- gas-phase oxidative addition IrCp(CO) + HI → IrHCpI(CO): ωB97X-D3(BJ) first reactant's Hirshfeld charge on iridium 0.03 e, I–H interatomic distance for the bond undergoing reaction in the second reactant 1.61 Å, MBO(I–H) for the reacting bond in the second reactant 0.99, net atomic charge of I in the second reactant from Hirshfeld analysis -0.06 e
- gas-phase oxidative addition Ir(acac)(cod) + HCl → IrH(acac)(cod)Cl, acac: acetylacetonate, cod: 1,5-cyclooctadiene: ωB97X-D3(BJ) first reactant's Hirshfeld charge on iridium 0.20 e, Cl–H interatomic distance for the bond undergoing reaction in the second reactant 1.28 Å, MBO(Cl–H) for the reacting bond in the second reactant 0.99, net atomic charge of Cl in the second reactant from Hirshfeld analysis -0.13 e